Computed values

crystal & system & functional & remark & ¹⁷⁷Hf Fermi contact hyperfine interaction [MHz] & dipolar ¹⁷⁷Hf hyperfine coupling constant T (A∥ = a$_{iso}$ + 2T) [MHz] \\
\hline
baddeleyite-type HfO$_2$ & silicon–tin complex (Si$_{Hf}$–Sn$_{Hf}$), charge -1, spin 1/2, about C1 symmetry, nucleus: Hf with 7 O at 2.05 to 2.26 Å, 4.02 Å from the atom with the most spin & DD-PBE0 on HSE06 geometries & this charge is never the stable one; the isotropic part lacks core polarization & 10.3 & 1.21 \\